Calculations on a neutral Sb vacancy (site 3 of 3) in ordered AlAs₀.₂₅Sb₀.₇₅ (I-42m, #121) (32-site supercell, all Δμ = 0 relative to the elemental phases) with PET-OMat-S+D3(BJ) (machine-learned potential) yield a ΔE_f of 3.3 eV.